Calculated properties

bare TiN(100), bis(cyclopentadienyl)dihydridomolybdenum adsorbed on a full inhibitor layer of aniline (bound by aniline → C6H6N* + ½ H2; 4.5 per nm²), 1.78 nm² cell, gas at 10 Pa | transition-state theory on rev-vdW-DF2//r2SCAN+rVV10 (remark: not checked against measurements; its electronic state is in doubt; with estimated vibrations) | log10 of the equilibrium fractional coverage of the molecular (non-dissociated) precursor state at 250 °C, ignoring its reactions -9.4
gadolinium- and scandium-doped Pca2_1 ZrO2 with the two dopants on 3.12% and 3.12% of the cation sites respectively and 1.56% of the O sites vacant for charge compensation, stress-free, one quasi-random Zr30GdScO63 cell, uniform polarization reversal with oxygen crossing the cation planes, through Pbcm | HSE06 on r2SCAN+rVV10 geometries (remark: not checked against measurements) | polarization switching barrier 162.2 meV per formula unit
wurtzite AlN (P63mc), interstitial C, charge +2, C3v symmetry, local vibrational mode: the only one, mainly a stretch of N-C | HSE06 at r2SCAN's lattice | harmonic wavenumber 2120 cm^-1
cleavage of adsorbed BHOC(CF3)(CHC(CF3)(O)) into surface-bound hexafluoroacetylacetonate and BH on the (111) face of rhodium, hfac: hexafluoroacetylacetonate | RPBE//rev-vdW-DF2 (remark: not checked against measurements) | reaction energy relative to isolated adsorbed species, without coadsorbate interactions 0.63 eV
amorphous SiO2 bearing 4.1 silicon-bound CH3 groups per square nanometer, Cl atom (bonded to C of the surface) of reacted Cl2 (split into CH3Cl (with CH3 from the slab, with no bond to the surface) and Cl (on Si)), coverage 0.69 per nm² | r2SCAN ΔSCF on r2SCAN+rVV10 geometries (remark: its lab check passed, but had no case like this; one small patch, and a learned potential made the glass; other products may be lower) | E_B(Cl 2p3/2) (adsorbate-free surface E_vac = 0, calibrated to one experimental line) 205.03 eV
reaction 2 TaCl5(g) + 6 [Al(CH3)2Cl]2(g) → Ta2Al(s) + 11 Al(CH3)Cl2(g) + 13 CH3(g) | rev-vdW-DF2 (remark: this method missed its lab check, putting depositions too far uphill) | ΔE_el for the reaction 28.29 eV | thermodynamic driving force as ΔG of reaction at 200 °C, each gas at 1 bar 14.85 eV | thermodynamic driving force as ΔG of reaction at 300 °C, each gas at 1 bar 12.40 eV | thermodynamic driving force as ΔG of reaction at 400 °C, each gas at 1 bar 9.97 eV
amorphous In-Ga-Zn oxide (In:Ga:Zn = 4:2:3), O atom (bonded to 2 In and 2 Zn at 1.98 to 2.22 Å), defect-free, quenched sample 4 | r2SCAN with semicore states (remark: such values missed their lab check; a learned potential made the glass) | C_Q(¹⁷O) -2.86 MHz
wurtzite AlN with B on 8.33% of the cation sites, with the dopants filling adjacent basal planes in turn, stress-free, Al44B4N48 cell, single domain | r2SCAN+rVV10 | clamped-ion e33 -0.45 C/m² | internal-relaxation part of the piezoelectric stress coefficient e33 1.96 C/m² | C33 (clamped-ion) 496 GPa